compound  theory  remark  activation energy for migration of the Fe–vacancy pair on Al sites [eV]  migration barrier of the Fe interstitial or interstitialcy [eV]
diffusion of Fe through the fcc Al lattice  RPBE  the same calculation in r2SCAN missed its lab check  1.27  1.13